Computed values

r2SCAN, for the best-conducting or the mean polarisation predicts that hexagonal Ca1 Cd4 Mg1 (P6/mmm) has an Epl of the lowest plasmon mode (best-conducting or average polarization) of 8.56 eV. r²SCAN gives cubic Ba2 Mo1 Nb1 O6 (Fm3̄m) (spin-paired calculation) a density of 6.89 g/cm^3, an atomization energy per atom of 6.19 eV per atom and a total DOS at the Fermi energy of 0.391 per eV per atom. When B1 H4 Li1 (orthorhombic, Pnma) is measured, the density is 0.669 g/cm³ (298 K, from X-ray cell). r²SCAN gives hexagonal B1 H4 Li1 (P6₃mc) a density of 0.76 g/cm^3, a decomposition energy ΔEd (compound minus competing phases) of 46 meV per atom and an atomization energy per atom of 3.18 eV per atom. r2SCAN, initial state alone predicts that orthorhombic La1 Rh1 (Cmcm) (element: Rh) has an average Rh 3d5/2 binding energy in the initial-state approximation of 305.94 eV and a maximum Rh 3d5/2 BE difference between sites (initial-state estimate) of 0.00 eV.